Computed values

When an O atom (in C9H22O4V; bonded to H and V; accepting 2 H bonds from O, donating an H bond to O) of the adsorbed product of the step O-H* + VO(OiPr)3 → O-V(OH)(OiPr)3* on α-cristobalite SiO2(101) with 4.9 single silanols per nm² (coverage 0.61 per nm²) is calculated with HSE06 ΔSCF on r2SCAN+rVV10 geometries (remark: its lab check passed, but had no case like this; the product may have lower forms), the O 1s core ionization energy (relative to the vacuum level of the surface with no adsorbate, calibrated using one experimental peak) is 537.14 eV and the binding energy offset of the oxygen 1s photoemission peak from the substrate's own peak is -0.81 eV.